Simulation summary

According to PBEsol+DMFT, Ti8PbO9 (R3m) (two widely spaced dopants) has a largest persistent d-electron local moment in the paramagnet of 0.127 μB and a largest instantaneous d-electron local moment of 1.500 μB.
At the DFT (PBEsol) level, Ir on the Co site (next to 5 Co, 8 Fe and 1 Ni) in Fe6Co4PtNi (Amm2) (on 1 of 12 sublattice sites) (remark: doubtful) shows a total spin moment m_s of the cell of 70.53 μB.
According to DFT (r2SCAN), a (10-10)-oriented Ca2PbBr6 surface (P-31m) (18.9-Å-thick slab) has an EA of 2.48 eV.
At the hybrid DFT (HSE06) level, a (101) film of TiHg (about 14 Å thick, with Cd for the outermost Hg) shows a calculated E_gap of 0.00 eV.
According to DFT (r2SCAN), a neutral Ge vacancy (next to 2 Ge and 8 Mo) in VMo4Ge3 (C2/c) (32-atom cell) has an average outward displacement of the defect's nearest neighbors of -0.054 Å and a max. displacement of host atoms of 0.250 Å.
At the DFT (PBEsol) level, In on the Si site (8-fold site) in Sc2Pt4AlSi3 (P-4m2) (on 1 of 12 sublattice sites) shows an electronic density of states near the Fermi level (within about 0.4 eV) of 0.548 states/eV per atom.
At the hybrid DFT (HSE06) level, a (10-11) film of MgZr2 (about 14 Å thick, with Ca for the outermost Mg) shows a calculated E_gap of 0.00 eV.
According to hybrid DFT (HSE06), YbCuSb (Cmc21) has an electronic density of states near the Fermi level (within about 0.4 eV) of 0.060 states/eV per atom.
According to BEEF-vdW, Mg5Zn4 (I4/mmm) has an electronic density of states near the Fermi level (within about 0.4 eV) of 0.353 states/eV per atom.
At the optB88-vdW level, PdAl3 (Pnma) shows an electronic density of states near the Fermi level (within about 0.4 eV) of 0.264 states/eV per atom.
At the DFT (r2SCAN) level, WNiIrCo (Ama2) (remark: doubtful) shows a Θ_D (elastic) of 405.5 K.
At the DFT (r2SCAN) level, Sn4SeSTe2 (Pm) shows an average volume per atom of 30.7 A^3/atom.
According to DFT (PBEsol), BaIr2B2 (I4/mmm) has a heat of formation of -0.50 eV atom⁻¹.
At the MACE-MPA-0+D3(BJ) (machine-learned potential) level, HfPt4S4Se6 (Cm) shows a Voigt–Reuss–Hill shear modulus of 19.51 GPa, a Hill Young's modulus E_H of 51.98 GPa and a polycrystalline Poisson's ratio ν (Hill average) of 0.332.
According to hybrid DFT (HSE06), the (100) surface of SrAu2Zn2 (I4/mmm) (6.3 Å film) has a calculated E_gap of 0.00 eV.
At the DFT (r2SCAN) level, Co2PdNi5 (R3m) shows an electronic density of states near the Fermi level (within about 0.4 eV) of 1.090 states/eV per atom, an electron spin polarization in an energy window around E_F of -73.18 % and a largest atomic spin magnetic moment of 1.976 μB.
At the DFT (r2SCAN) level, Sr substituting for K in KLaSiS4 (P21) (1 in 4) shows a calculated maximum gap around the Fermi energy of 2.895 eV and a calculated HOMO-LUMO gap of 0.000 eV.
According to PET-OMat-S+D3(BJ) (machine-learned potential), a sheet of Bi5SbS4Te5 (Cm) (2 layers) has a cleavage energy of 0.37 J m⁻².
According to DFT (r2SCAN), Cu4InSn2Bi (Pmm2) has a bulk modulus of 85 GPa.
At the DFT (r2SCAN) level, Se on the Te site (5-fold site) in La4Te7 (Cmm2) (on 1 of 21 sublattice sites) shows a substitution energy E_sub of -0.55 eV.
At the hybrid DFT (HSE06) level, a (1 0 0)-oriented MgLaY surface (I4mm) (9.4-Å-thick slab) (remark: doubtful: it includes the strain energy of another functional's geometry) shows an E_surf of 0.85 J m⁻².
At the DFT (PBEsol) level, a (11-20)-oriented Rb2O surface (R-3m) (8.3-Å-thick slab) shows an avg. NN distance r_NN of 2.549 Å, a vertical distance between the film's topmost and bottommost nuclei of 6.544 Å and a shortest interatomic distance of 2.489 Å.
At the DFT (PBEsol) level, a (001) film of MoPt2 (about 12 Å thick, with Ni for the outermost Pt) shows a work function Φ of 5.16 eV.
According to v2-sregTM, a (11-20)-oriented KSmS2 surface (R-3m) (4.1-Å-thick slab) has an ionization potential of 4.78 eV.